At the LDA level, thallium(I) fluoride (#129) shows a lowest q = 0 optical phonon frequency ν_opt (minus sign if imaginary) of 40.03 1/cm. According to SevenNet-0 (machine-learned potential), AuNiAgIn (#22) has a V/N of 17 A^3/atom. According to PET-MAD-S 1.6 (machine-learned potential), CaZnSi (C2/m) has a V/N of 20 A^3/atom. According to PBEsol, K₂Pt₃Se₄ (#69) has a bulk modulus B_0 of 23 GPa. At the r2SCAN level, Z phase (TaCrN) shows a ΔH_f of -0.8 eV per atom. At the r2SCAN level, MnCoPtNi (Pmmm) (-0.75% biaxial strain in the (001) plane) shows an electronic DOS in a window of about ±0.2 eV centered on the Fermi energy of 0.521 states/eV per atom, an average Fermi velocity of 5.191 10⁵ m/s, a spin polarisation near the Fermi level of -32.30 %, a max. atomic spin moment m_s of 3.826 μ_B, an energy relative to the unstrained structure of 0.966 meV/atom and a mean in-plane stress σ_∥ (positive = tensile) of -1.612 GPa. According to HSE06, titanium orthosilicate (#30) has a calculated band-gap energy of 3.9 eV. According to MACE-MPA-0 (machine-learned potential), ordered Ga₀.₆₂₅In₀.₃₇₅P (#156) has a Voigt–Reuss–Hill shear modulus of 34.70 GPa, a modulus of elasticity (Hill average) of 89.61 GPa, a single-crystal elastic constant C11 of 116.8 GPa, a single-crystal elastic constant C12 of 51.93 GPa, a single-crystal elastic constant C13 of 39.95 GPa and a single-crystal elastic constant C33 of 147.5 GPa. According to r2SCAN+D3(BJ), boron sulfide (#36) has a hole effective mass m_h* harmonically averaged over directions of 0.471 mₑ. At the r2SCAN level, ordered Ga₀.₄Al₀.₆P (#5) (constrained to the Ga₂Al₃As₅ lattice) shows an avg. NN distance r_NN of 2.455 Å and a mean distance between the phosphorus site and the 4 closest atoms of 2.457 Å. At the r2SCAN level, ZnGa2SiAsP3 (Cm) shows a calculated band-gap energy of 1.7 eV. At the LDA level, Ca3GaO (Pm-3m) shows a V/N of 20 A^3/atom. According to PBEsol, VCr₂ (#139) has a lowest q = 0 optical phonon frequency ν_opt (minus sign if imaginary) of 252.5 1/cm. At the HSE06 level, CsRbK₂ZnAs₂ (#160) shows a calculated min. direct gap of 1.318 eV and a hole effective mass m_h* harmonically averaged over directions of 1.455 mₑ. At the SCAN level, CuAl2-type In2Cu (I4/mcm) shows an electronic DOS in a window of about ±0.2 eV centered on the Fermi energy of 0.354 states/eV per atom. According to PBEsol+DMFT, ZrNbSn (I4/mmm) (+1% biaxial strain in the (110) plane) has a calculated band-gap energy of 0.0 eV. In the lab, PdAl (phase not stated) shows a formation enthalpy of -180 kJ/mol. At the MS1 level, B2 PdAl (Pm-3m) shows a ΔH_f of -1.0 eV per atom. According to revTPSS, ordered YSi₀.₇₅Ge₀.₂₅ (#8) (remark: doubtful: it includes the strain energy of another functional's geometry) has a ΔH_f of -1.0 eV per atom. According to LDA, Hf2CrN3 (Immm) has an electronic DOS in a window of about ±0.2 eV centered on the Fermi energy of 0.332 states/eV per atom, a spin polarisation near the Fermi level of -26.69 % and a max. atomic spin moment m_s of 2.187 μ_B. At the r2SCAN+D3(BJ)-ATM level, ordered In₀.₁₂₅Ga₀.₈₇₅Se₀.₇₅S₀.₂₅ (#156) shows a V/N of 25 A^3/atom. At the LDA level, ordered In₀.₂₅Ga₀.₅Al₀.₂₅As (#82) (remark: without LO-TO splitting) shows a maximum zone-center phonon frequency (no LO-TO splitting) of 347 1/cm. According to HSE06, Hf₄NiAl (#97) has a V/N of 19 A^3/atom. According to HSEsol, LaCu₂Ga₃ (#191) has an electronic DOS in a window of about ±0.2 eV centered on the Fermi energy of 0.243 states/eV per atom. At the SevenNet-0 (machine-learned potential) level, Eu₃InO (#221) shows a V/N of 26 A^3/atom.